{"compound": "ordered Cd0.5Zn0.5GeAs2", "space_group": "#121", "system": "(102) slab", "method": "r2SCAN+rVV10", "surface formation energy [J/m²]": 0.67}